Q: What does GGA-PBEsol give for the (110) surface plane of B19 PtTi (film thickness 5.9 Å)?
A: The density of states within about 0.2 eV of the Fermi energy is 1.057 states/eV per atom.

Q: What does HSE give for a Ge-on-Cr substitution (Ge(Cr)) (12-fold site) in Cr23C6 (space group Fm-3m, No. 225) (site fraction 1/23)?
A: The substitution energy E_sub is -2.4 eV.

Q: What does HSE give for an Al-on-B substitution (Al(B)) (site 2 of 2) in β-copper tetraborate (site fraction 1/16) (remark: doubtful)?
A: The computed widest DOS gap near the Fermi level EF is 3.929 eV.

Task: estimate the HSEsol+SOC result for the (100) surface plane of SrBa2S3 (space group Immm, No. 71) (film thickness 11.0 Å).
Answer: conduction band minimum below the vacuum level 1.7 eV